compound & symmetry & system & theory & isotropic hyperfine parameter a for ¹⁷O [MHz] & electron–nuclear dipolar coupling constant T for ¹⁷O (A∥ = A_iso + 2T) [MHz] & e²qQ/h for ¹⁷O [MHz] & net spin within the atom's Voronoi cell [electrons] \\
\hline
alpha-Al2O3 & R-3c & C substituting for Al neighboring a vacant Al site, charge +3, spin 5/2, about C1 symmetry, nucleus: O with 3 Al at 1.86 to 1.94 Å, 8.9 Å from the atom with the most spin, mean of 2 alike & PBEsol on HSE06 geometries & -4.89 & -17.5 & -8.38 & 0.578 \\